{"compound": "tetragonal Rb3Na2Br5", "space_group": "I4/mmm, no. 139", "system": "with the lattice vectors of K3Na2Br5", "method": "PBE0", "calculated electronic band gap [eV]": 5.92}